We ran PBEsol on Ge3Si (P-6m2, No. 187) (-2% uniaxial strain along [0001]) and found that its a-axis lattice constant is 3.980 angstrom, its lattice constant c is 12.75 angstrom, its calculated density is 4.670 g/cc, its mean NN distance is 2.407 angstrom, its distance from silicon to the closest atom in its first coordination shell is 2.349 angstrom and its first-shell Si bond distance (max.) is 2.418 angstrom.

When Ca2FeMoBi4 (P-4m2, No. 115) (at 1.5 GPa) is calculated with PBE, the magnetic moment per atom is 0.32 μ_B/atom.